Within r²SCAN, half-Heusler TiNiSn is found to have a net magnetic moment of 0.00 μB per atom.